Calculated properties

cubic Cd3ZnSe4 (100) [No. 215], outermost layer half a plane of Cd, subsurface 2 Se, from the bulk band edges by HSE → E_vac − E_CBM 4.21 eV
monoclinic Ca2Si5N8 (110) [No. 9], outermost layer SiN (out of SiN2), subsurface N, from the bulk band edges by r²SCAN → E_vac − E_CBM 1.69 eV